Computed values

* Ir3Si7 (Im-3m), (111) surface, ending in half a plane of Si over Ir3Si3, from the bulk band edges: r2SCAN CBM depth below vacuum 4.25 eV
* CsMgBr3 (P63/mmc), (11-20) surface, ending in Br over CsMgBr, from the bulk band edges: HSE06 CBM depth below vacuum 1.93 eV
* wurtz-stannite AgCd$_{2}$GaSe$_{4}$(110), outermost layer Ag, subsurface Se, from the bulk band edges: HSE06 CBM depth below vacuum 4.57 eV
* BaSn$_{3}$O$_{4}$(21$\bar{3}$0) (P$\bar{6}$2c), outermost layer Sn (out of Sn$_{2}$O$_{2}$), subsurface Sn, 2 O, Sn (out of BaSnO), 2 O, 2 Sn (out of Sn$_{2}$O$_{2}$), Sn and BaO, from the bulk band edges: r2SCAN CBM depth below vacuum 2.88 eV
* In$_{7}$Te$_{10}$(10$\bar{1}$1) (R32), outermost layer InTe$_{1.5}$ (out of In$_{2}$Te$_{2}$), subsurface Te, from the bulk band edges: r2SCAN+rVV10 CBM depth below vacuum 4.12 eV
* Ca$_{2}$Ge$_{7}$O$_{16}$(110) (P$\bar{4}$b2), outermost layer 4 O, subsurface 2 Ge, from the bulk band edges: HSE06 CBM depth below vacuum 4.13 eV
* Ba$_{4}$Ga$_{4}$SnSe$_{12}$(001) (P$\bar{4}$2$_{1}$c), outermost layer 2 Se, subsurface 2 Se, from the bulk band edges: HSE06 CBM depth below vacuum 3.83 eV
* Ba$_{3}$CaNb$_{2}$O$_{9}$(01$\bar{1}$2) (P$\bar{3}$m1), outermost layer a half layer of O, subsurface BaNb, from the bulk band edges: HSE06 CBM depth below vacuum 1.94 eV
* Y2Si2O7 (P21/m), (001) surface, ending in 2 O over Si, from the bulk band edges: r2SCAN CBM depth below vacuum 2.44 eV
* MgCdSn$_{2}$P$_{4}$(110) (I$\bar{4}$), outermost layer MgSnP$_{2}$, subsurface CdSnP$_{2}$, from the bulk band edges: HSE06 CBM depth below vacuum 3.94 eV
* Ni$_{3}$Sn(PO$_{4}$)$_{4}$(10$\bar{1}$) (Pm), outermost layer a half layer of O, subsurface 2 O and O, from the bulk band edges: HSE06 CBM depth below vacuum 6.22 eV
* Sn$_{4}$Se$_{3}$S(10$\bar{1}$) (Pm), outermost layer Sn, subsurface Sn and Se, from the bulk band edges: HSE06 CBM depth below vacuum 3.70 eV